According to r²SCAN, CrMnAlB2 (Amm2) (remark: metallic, and in good metals electrons carry most of the heat) has a bulk over shear modulus of 1.05, a longitudinal sound speed of 8.49 km/s, a transverse sound speed of 5.49 km/s, a mean sound speed of 6.03 km/s, a Debye temperature of 851 K and a minimum lattice thermal conductivity of 2.4 W/(m K).
At the r²SCAN level, Rb$_{5}$LaMo$_{4}$O$_{16}$ (P2/m) shows a computed band gap of 4.34 eV.
According to r2SCAN+rVV10, ErMo(CN)8·4H2O (P4/nmm) has a quadrupole coupling size (O) of 8.60 MHz, a highest NQR line (O) of 2.39 MHz, a field gradient Vzz (H) of 3.53 ×10²¹ V/m², a field gradient's asymmetry (H) of 0.14, a quadrupole coupling size (H) of 0.244 MHz and a highest NQR line (H) of 0.191 MHz.
According to r2SCAN+rVV10, TlRe3Br10 (C2/m) has a net moment of 0.00 μB/atom.
According to HSE06, BiCrO$_{4}$ (P2/c) has a computed least direct gap of 1.45 eV.
According to r²SCAN, NiPd$_{3}$Au$_{4}$ (I4/mmm) has a volume of 15.8 Å³/atom.
According to r²SCAN, ScRh3B (Pm-3m) has a colour CIELAB (L*) of 80, a colour CIELAB (a*) of -2, a colour CIELAB (b*) of -6 and a colour CIELAB (C*) of 6.
According to r²SCAN, Nb$_{2}$V$_{2}$W$_{3}$ (C2/m) has a shear modulus of 62.8 GPa, a Young's modulus of 173 GPa, a Poisson ratio of 0.38, a density of 12.6 g/cm³, a hydrostatic bulk modulus of 231 GPa and a universal anisotropy index of 0.68.
According to r2SCAN+rVV10, C4H6O6Zn (P21/c) has an energy above hull of 121 meV/atom, a cohesive energy of 4.66 eV/atom and a density of 2.42 g/cm³.
According to r2SCAN+U, MnCr$_{2}$V$_{3}$(PO$_{4}$)$_{6}$ (P1) has an energy of formation of -2.43 eV/atom.
At the r2SCAN+U+rVV10 level, Cs$_{3}$MnI$_{5}$ (I4/mcm) shows an energy of formation of -1.50 eV/atom.
At the r²SCAN level, La$_{2}$Pd$_{15}$Ag$_{2}$ (R$\bar{3}$m) shows a mean Bader basin volume (La) of 20.8 Å³, a mean Bader basin volume (Pd) of 17.0 Å³ and a mean Bader basin volume (Ag) of 16.6 Å³.
At the r2SCAN + spin-orbit coupling level, C$_{14}$H$_{18}$N$_{2}$S$_{6}$ (P$\bar{1}$) shows a r2SCAN gap with the coupling of 1.00 eV.
According to r2SCAN+U, Ag$_{3}$MnF$_{8}$ (R$\bar{3}$) (remark: metallic, and in good metals electrons carry most of the heat) has a bulk over shear modulus of 5.06, a longitudinal sound speed of 3.91 km/s, a transverse sound speed of 1.54 km/s, a mean sound speed of 1.75 km/s, a Debye temperature of 219 K and a minimum lattice thermal conductivity of 0.69 W/(m K).
According to r²SCAN, MnPd5Ag2 (I4/mmm) has an electrons per atom (filled shells, Mn 3d) of 5.4, a band centre from the Fermi level (filled shells, Mn 3d) of -2.93 eV, an electrons per atom (filled shells, Pd 4d) of 9.4, a band centre from the Fermi level (filled shells, Pd 4d) of -2.41 eV, an electrons per atom (filled shells, Ag 4d) of 9.8 and a band centre from the Fermi level (filled shells, Ag 4d) of -4.40 eV.
At the r²SCAN level, Rh$_{7}$Sn (Fm$\bar{3}$m) shows an energy of formation of -0.14 eV/atom.
At the r²SCAN level, ErPtF$_{7}$ (P2$_{1}$/c) shows an electrons per atom (filled shells, Er 5d) of 0.9, a band centre from the valence band top (filled shells, Er 5d) of -4.08 eV, an electrons per atom (filled shells, Pt 5d) of 7.3, a band centre from the valence band top (filled shells, Pt 5d) of -3.23 eV, an electrons per atom (filled shells, F 2p) of 5.5 and a band centre from the valence band top (filled shells, F 2p) of -3.39 eV.
At the HSE06 level, La$_{2}$SnTe (R$\bar{3}$m) shows a computed band gap of 0.00 eV.
At the r²SCAN level, CaCu$_{4}$Au (F$\bar{4}$3m) shows an absorption of a small sphere in water (400 to 700 nm) of 21 μm²/μm³ and an absorption of a small sphere in water (700 to 1350 nm) of 4.6 μm²/μm³.
At the HSE06 level, CaCuSi4O10 (P4/ncc) shows a computed band gap of 4.69 eV.
At the r2SCAN+rVV10 shifted to the HSE06 gap level, Ba$_{2}$CuPaS$_{5}$ (Cmc2$_{1}$) shows a refractive index at long wavelengths of 2.53, an electronic permittivity of 6.41, a refractive index at 589 nm of 2.69, a birefringence at long wavelengths of 0.231, a birefringence at 589 nm of 0.251 and an onset of direct absorption at 1 per μm of 1.56 eV.
At the r²SCAN level, Ti6VBi (Amm2) shows a states at Fermi level with spin-orbit coupling of 0.64 per eV per atom.
According to r2SCAN+U, 12R-Ba4CeMn3O12 has a gap slope with pressure of 38.7 meV/GPa, a computed gap slope with log volume of -4.81 eV, a computed least direct gap slope with log volume of -4.81 eV, a log moment slope with log volume of 0.36 and a hydrostatic bulk modulus of 124 GPa.
At the r2SCAN+rVV10 level, KScSn$_{2}$Br$_{8}$ (P2/m) shows a nearest neighbours (Sc–Br) of 2.66 Å, a nearest neighbours (Sn–Br) of 2.87 Å and a nearest neighbours (K–Br) of 3.13 Å.